Simulation summary

At the r2SCAN level, Sn3SiGe (Imma, #74) shows a compression modulus of 54 GPa.
At the SevenNet-0 (machine-learned potential) level, alpha-ferrous molybdate (C2/m, #12) shows a compression modulus of 102 GPa.
At the r2SCAN level, BaSiO3 (R-3m) shows a compression modulus of 150 GPa.
At the Stillinger-Weber (force field) level, Cd2Zn4S2Te3Se (Cm, #8) shows a compression modulus of 66 GPa.